clean Cu(111) + 1.5 Br/nm², recoil ejection of CuBr from the surface, kick along the outward normal to the group CuBr as a whole with ligands that it shared with its neighbours, which has 9 Cu-Cu and 2 Br-Cu bonds to the surface and whose Cu lies 2.02 Å below the highest atom, 0.66 nm² cell at 0 K, one trajectory after a recoil of 5.29 eV; r²SCAN molecular dynamics; Δr_max of the slab atoms as the ejected CuBr comes clear: 0.19 Å
silicon (100)-(2×1) with coadsorbed OH and H (one of each per dimer, non-alternating along the row) after replacement of OH with chlorine to a coverage of 3.4 × 10¹⁴ atoms/cm², recoil ejection of SiCl from the surface, 10.19 eV center-of-mass recoil of SiCl along the outward normal, with its Si atom 1.95 Å below the highest atom and 3 Si-Si bonds to the substrate, cell area 1.18 nm², T = 0 K, one trajectory; r²SCAN molecular dynamics; Δr_max of the slab atoms as the ejected SiCl comes clear: 1.04 Å
β-Si3N4(0001) with 6.0 OH and 6.0 NH per nm², recoil ejection of Si(OH) from the surface, kick along the outward normal to the group Si(OH) as a whole, which has 3 Si-N bonds to the surface and whose Si lies 1.31 Å below the highest atom, 1.50 nm² cell at 0 K, one trajectory after a recoil of 22.09 eV; r²SCAN molecular dynamics; Δr_max of the slab atoms as the ejected Si(OH) comes clear: 1.26 Å
HCl-modified H:Si0.5Ge0.5(100)-(2×1) (3.3 added HCl/nm², originally one H per dimer atom), recoil ejection of SiCl3 from the surface, SiCl3 with 1 Si-Ge bond to the surface given 4.139 eV of translational energy straight out along the normal, its Si starting 1.19 Å under the highest atom, single run in a 1.22 nm² cell at 0 K; r²SCAN molecular dynamics; Δr_max of the slab atoms as the ejected SiCl3 comes clear: 1.25 Å
α-cristobalite SiO2(101) with 4.9 single silanols per nm², recoil ejection of OH from the surface, kick along the outward normal to the group OH as a whole, which has 1 O-Si bond to the surface and whose O lies 0.18 Å below the highest atom, 1.63 nm² cell at 0 K, one trajectory after a recoil of 7.357 eV; r²SCAN molecular dynamics; Δr_max of the slab atoms as the ejected OH comes clear: 1.37 Å
initially bare monoclinic HfO2(-111), then modified (O replaced by 2 F: 5.3 per nm²), recoil ejection of HfF from the surface, kick along the outward normal to the group HfF as a whole, which has 3 Hf-O and 4 Hf-F bonds to the surface and whose Hf lies 1.86 Å below the highest atom, 1.31 nm² cell at 0 K, one trajectory after a recoil of 20.54 eV; r²SCAN molecular dynamics (remark: may be off, as the trajectory didn't conserve energy well); Δr_max of the slab atoms as the ejected HfF3O comes clear: 1.53 Å